Computed values

Calculations on amorphous Ta76Ba15Ge9 oxide with r2SCAN with HSE06's shift (remark: a learned potential made the glass) yield a theoretical Tauc band gap of 4.825 eV and an index of refraction at 633 nm of 2.018.